DFT results

* monoclinic LaRb2SSbTe3 (Pm, #6): AM05 (remark: doubtful: it includes the strain energy of another functional's geometry) formation enthalpy -1.10 eV/atom